Crystal  Symmetry  Functional  Bulk modulus K [GPa]
RuGe2  C2/m  r²SCAN  158
K2Hg6Sn  P-3m1  r²SCAN  25
Ga2TeS2  I4_1md  r²SCAN  30
ordered Mg0.8Cd0.2Se  R3m  r2SCAN+rVV10  51
Ti3Mo2Tc3  Immm  r²SCAN  226
LiNi3AlO5  Cm  r2SCAN+U  190
TbTiSi  P4/nmm  PBEsol  94
Ag(C6H6)(ClO4)  Cmcm  r2SCAN+rVV10  23
MgB2C2  Pnnm  r²SCAN  147
Sr2Ge2Bi  Cmmm  r²SCAN  44
Ti3TaN4  Pm-3m  r²SCAN  313
Tb2NiRh2  Cmce  r²SCAN  124